Computed values

Calculations on a fluorine interstitial in rhombohedral lanthanum aluminate with r2SCAN with HSE06 band edges (remark: a lower state may be missing) yield a ZPL energy for electron capture by the 0 charge state of 3.30 eV, a lattice relaxation energy for electron capture by the 0 charge state of 1.96 eV, a ⟨ħω⟩ (e⁻ capture, initial q = 0) of 63 meV, a lower bound on the Huang–Rhys factor S for electron capture in charge state 0 of 31.2, a classical electron capture barrier for charge state 0 of 0.23 eV and an emission FWHM at 300 K for electron capture in charge state 0 of 0.90 eV.

Calculations on the gas-phase ligand exchange Ir(EtCp)(cod) + AlCl3 → Ir(cod)Cl + Al(EtCp)Cl2 (cod: 1,5-cyclooctadiene) with PBE0-D3(BJ) on a saddle from the learned potential OrbMol-v2 (remark: not checked against measurements; DFT didn't confirm this saddle) yield a TS electronic energy relative to the isolated reactants (singlet surface, step 1 of 2) of 6.1 kJ mol⁻¹.

Calculations on a single magnesium adatom at a close-packed step of Nb(110) with r2SCAN+rVV10 (remark: this method missed its lab check on barriers; the slab's magnetism may be an artefact) yield a migration barrier along the step bottom, by hopping of 0.135 eV.

Calculations on an ordered monolayer of the phosphonic acid C11H23O3P (R-PO(OH)2 → RPO3H* + ½ H2, R = undec-10-enyl) on bare (110)-oriented tungsten surface (molecular coverage 3.54 nm⁻², 1 per periodic cell) with rev-vdW-DF2 yield a number of gauche defects in the tails of 0 per cell, an average number of bonds to the surface of 2 per molecule and an average length of the bonds between the molecule's oxygen and surface tungsten of 2.15 Å.

Calculations on a substitutional carbon impurity at the nitrogen site neighboring a substitutional zinc impurity at the aluminum site in wurtzite aluminum nitride (P63mc, #186) (charge -1, spin 1/2, about C3v symmetry, nucleus: Al with 3 N at 1.89 to 1.92 Å and 1 C at 1.91 Å, 1.91 Å from the atom with the most spin, mean of 3 alike) with DD-PBE0 on HSE06 geometries (remark: the isotropic part lacks core polarization) yield a ²⁷Al isotropic hyperfine coupling constant of -25.5 MHz and a ²⁷Al anisotropic hyperfine constant b (A∥ = a + 2b) of 1.86 MHz.

With RPBE, we obtain for a 3-atom W cluster on bare IrO2(110) (lowest form found, unreacted with the surface) (remark: the same calculation in r2SCAN+rVV10 missed its lab check; may include a change of the surface itself; rests on an intact structure that is metastable against reacting with the surface; the thin slab distorts) a per-atom energy with the bulk metal as zero of 1.44 eV and an E_bind per atom, free-atom reference (positive = stable) of 6.21 eV.

With RPBE//rev-vdW-DF2, we obtain for the surface reaction N2H4(ads) → 2 NH2(ads) on Rh(111) with PF3 preadsorbed at a coverage of 3.0 nm⁻² (supercell area of 1.01 nm²) (remark: any barrier to entering the layer is left out) an ETS − E(gas-phase reactant) of -0.24 eV.

Calculations on amorphous silicon oxycarbide with 9% C and without H, containing one interstitial Sn atom (charge state q = 0, arithmetic mean over cells) with PBEsol on r2SCAN geometries (remark: not checked against measurements; the glass is a bond-switching model; a lower path may be missing) yield a barrier to diffuse 10 Å from its lowest-energy site of 2.96 eV.

Calculations on an O atom (bonded to 3 In; to 4 In without the defect; 3.85 Å from the defect) at an O vacancy with one H 2.3 Å away (charge -1; as H on metal; the missing O was bonded to 3 In; the metals nearest to the vacant site are In at 1.5 Å, In at 1.9 Å, In at 2.3 Å, In at 3.1 Å and In at 3.5 Å) in amorphous multicomponent oxide with In, Ga and Zn cations in a mole ratio of 10:1:1 with HSE06 on r2SCAN geometries (remark: such values missed their lab check; a learned potential made the glass; it may ionize in a larger cell; metals trap two of the electrons, and in HSE06 such forms are almost never as stable as charge +1) yield a C_Q(¹⁷O) of 4.48 MHz.

With LAK with a full core hole on r2SCAN geometries, we obtain for an O atom (neighbours Zn at 1.90 Å (which has 3 O), Zn at 1.91 Å (3 O), Zn at 1.98 Å (5 O), In at 2.23 Å (5 O); 3.08 Å from the defect) at an O vacancy (charge +2; the missing O was bonded to 4 Zn; nearest metals Zn at 2.5 Å, Zn at 2.6 Å, Zn at 2.6 Å, Zn at 2.9 Å and Zn at 3.0 Å) in amorphous multicomponent oxide with In, Ga and Zn cations in a mole ratio of 5:1:6 (remark: such values missed their lab check; a learned potential made the glass) an O K-edge XAS onset shift vs. the same atom in the defect-free structure of 0.03 eV and an O K-edge absorption centroid shift relative to the same atom without the defect of 0.12 eV.

With r2SCAN, we obtain for a substitutional boron impurity at the magnesium site neighboring a substitutional gallium impurity at the magnesium site in B1 magnesium oxide (charge 0, Cs symmetry, local vibrational mode: the highest of 3, an asymmetric O-B-O stretch) a fractional contribution of the defect's boron atom to the kinetic energy of the mode of 0.67, a fraction of the mode's kinetic energy on an O atom 1.38 Å from the defect's B (larger fraction of 2 such atoms) of 0.16, a kinetic energy distribution (KED) fraction for the more weakly contributing of 2 O atoms located 1.38 Å from the defect B of 0.16 and a tilt of the defect B atom's oscillation direction away from ⟨110⟩ of 0 degrees.

Calculations on substitutional Bi on the Ni site in amorphous Ni60Nb40 (averaged over the different sites) with r2SCAN (remark: a learned potential made the glass) yield an atoms-in-molecules (AIM) charge on Bi of -0.42 e, a volume assigned to bismuth by Bader partitioning of the charge density of 21.3 Å3, a Bi magmom of 0 Bohr magnetons and a minimum interatomic distance to Bi of 2.54 Å.

Calculations on Mg on B's site next to a vacancy of N in BN (F-43m) (charge -2, atom: B with 1 N at 1.55 Å, 2 B at 1.86 to 1.87 Å and 1 Mg at 2.03 Å, 1.0 Å from the defect) with r2SCAN ΔSCF (remark: such values missed their lab check, which had only other elements; the ground state's spin is unsure) yield a B 1s binding energy shift with respect to the pristine bulk of -2.98 eV, an initial-state contribution to the B 1s core-level shift relative to the perfect crystal of -1.92 eV and a final-state relaxation contribution to the B 1s BE shift from the perfect-lattice value of -1.06 eV.

With HSE06, we obtain for a Si dangling bond with three C neighbors and an added S atom near the polar 4H-SiC/SiO2 interface (0.8 Å from the SiO2/4H-SiC(0001) Si-face interface (interface 1), on the 4H-SiC side) (remark: one site in one model; the passivant also bonds to other atoms) an integrated spin density in charge state -1 of 0.00 Bohr magnetons, a shortest bond length of the S atom, to Si, charge state -1 of 2.179 Å and an IAO charge of the S atom, charge state -1 of -0.35 e.

Calculations on Ge(100)-p(2×2) + 1.6 I/nm², adsorbed on the bare buckled-dimer surface (1.28 nm² supercell) with HSE06//r2SCAN+rVV10 (remark: r2SCAN+rVV10 missed its lab check on level shifts) yield a surface-modification-induced change in vacuum level relative to the electrostatic potential at the slab center of 0.42 eV.

With harmonic transition-state theory on RPBE//rev-vdW-DF2, we obtain for MoOCl4(a) → MoCl4(a) + O(a) on Si-terminated Mo3Si(110) predosed to a coverage of 7.4 Cl atoms/nm² (supercell area of 1.35 nm²) (remark: the layer rearranges into a higher form than its reference, and a lower one may exist; may be too fast, as any rise to the separated fragments isn't counted; the reactant is unbound in this method, so this means little) a log10 kf(200 °C) in s⁻¹ of -18.3, a log10 kf(300 °C) in s⁻¹ of -13.2 and a log10 kf(400 °C) in s⁻¹ of -9.7.

With rev-vdW-DF2//r2SCAN+rVV10, we obtain for the ligand transfer O* + MoF6 → O-MoF5* + F*, which hands F to a top Al atom (originally bonded to 3 O) on a-Al2O3 surface, no adsorbates (1.11 nm² supercell) (remark: not checked against measurements; a higher saddle may lie on the way; one patch of a glass that a learned potential made) an energy of the TS referenced to the separated reactants of -2.07 eV and a transition-state energy relative to the final state, ETS − EFS of 0.16 eV.

With PBE0-D3(BJ) on r2SCAN+rVV10 geometries, we obtain for the reaction Si-Si + H2 → Si-H + H-Si of one molecule with one Si-Si bond in non-crystalline SiOₓ of composition x = 1.5 (Si44O66 cell) (at one 2.41 Å bond picked as typical, with the attacked Si bonded to 4 Si, and the leaving Si to 2 O and 2 Si at angles of 102°, 110° and 118° to the bond) (remark: the same calculation in r2SCAN+rVV10 missed its lab check on reaction energies; the glass is a bond-switching model) a ΔEr with respect to the isolated gas molecule and the empty glass host (exothermic if < 0) of 0.53 eV.

Calculations on a substitutional nitrogen impurity at the oxygen site neighboring a hydrogen interstitial in quartz-type germanium dioxide (charge 0, C1 symmetry, local vibrational mode: the 2nd highest of 3, a bend or wag of H across its bond to N) with r2SCAN yield a fractional contribution of the defect's hydrogen atom to the kinetic energy of the mode of 0.84, a fractional contribution of the defect's nitrogen atom to the kinetic energy of the mode of 0.15 and an angle between the c axis and the displacement of the defect H atom of 54 degrees.

With r2SCAN, we obtain for P transport along the coincidence interface of Ru(0001) with TiN(111), N-terminated (coincidence-site match of 16:13 surface cells, θ = 13.9°, TiN strain 0.3%, 0.3%) (remark: this method missed its lab check; an idealized interface) an E_segr vs the solute in its ground-state site in bulk Ru (<0 = bound) of -0.78 eV.

Calculations on an In atom (bonded to 5 O; 3.74 Å from the defect) at an O vacancy (charge 0; the missing O was bonded to 1 In and 3 Zn; nearest metals Zn at 1.5 Å, Zn at 1.6 Å, Zn at 1.6 Å, In at 2.4 Å and Zn at 3.6 Å) in amorphous multicomponent oxide with In, Ga and Zn cations in a mole ratio of 1:1:4 with r2SCAN (remark: such values missed their lab check, which had only other elements; a learned potential made the glass) yield a quadrupole coupling constant C_Q of ¹¹⁵In of 154 MHz and an asymmetry parameter of the nuclear quadrupole interaction of 0.85.

With r2SCAN+rVV10, we obtain for an isolated Ta adatom at the B-type step (triangular microfacet) on Os(0001) a first-neighbor distance to Os at the foot of the step of 2.47 Å, a Bader atomic charge at the step foot of 1.10 e and a Hirshfeld local magnetic moment magnitude at the bottom of the step of 0.00 Bohr magnetons.

Calculations on the reaction O-H* + Si2Cl6 → O-Si(SiCl3)Cl2* + HCl (first ligand exchange; SiCl3 = trichlorosilyl) on hydroxylated monoclinic ZrO2(-111), with 4.5 bridging OH per nm² (1.33 nm² cell) with r2SCAN+rVV10 (remark: the saddle covers only part of the step) yield an out-of-plane dipole moment change per cell from the starting surface to the transition state (outward positive) of -1.13 e Å, a Hirshfeld net atomic charge of the reacting oxygen in the activated complex of -0.31 e, a Hirshfeld net atomic charge of the reacting hydrogen in the activated complex of 0.07 e, a Hirshfeld net atomic charge of the reacting silicon in the activated complex of 0.29 e and a Hirshfeld net atomic charge of the reacting chlorine in the activated complex of -0.34 e.

With HSE06, we obtain for a substitutional strontium impurity at the indium site in zinc-blende indium phosphide (F-43m, #216) (q = -1) a separation between the strontium atom and each of its 4 nearest phosphorus atoms of 2.82 Å and a Sr–P bond-stretching stiffness for each of the 4 P atoms closest to Sr of 5.3 eV/Å².